MgYPt2 (Fm-3m), (110) surface, 4.7 Å film
functional: r2SCAN+SOC
surface energy σ: 1.05 J m-2